First-principles data

Bis(ethylcyclopentadienyl)ruthenium adsorbed on a full inhibitor layer of (dimethylamino)trimethylsilane (bound by SiMe3(NMe2) → SiC3H9* + C2H6N*; 1.1 per nm²), less one molecule per cell, on (0001)-oriented Ru with a (2×2) superstructure of hcp-bound O (one O per four surface Ru atoms) (1.76 nm² cell, gas at 10 Pa) was studied in transition-state theory on rev-vdW-DF2//r2SCAN+rVV10 (remark: not checked against measurements; with estimated vibrations), where its log10 of the equilibrium fractional coverage by the intact molecule at 250 °C, ignoring reactions equals -0.9.

(cyclopentadienyl)tris(dimethylamido)hafnium adsorbed on a full inhibitor layer of 1-octanethiol (bound by OctSH + OH* → C8H17S* + H2O; 4.2 per nm²), less one molecule per cell, on amorphous HfO₂ with 6.7 OH/nm² (1.19 nm² cell, gas at 10 Pa) was studied in transition-state theory on HSE06-D3(BJ)//r2SCAN+rVV10 (remark: not checked against measurements; one patch of a glass that a learned potential made; with estimated vibrations), where its log10 of the equilibrium fractional coverage by the intact molecule at 250 °C, ignoring reactions equals -7.8.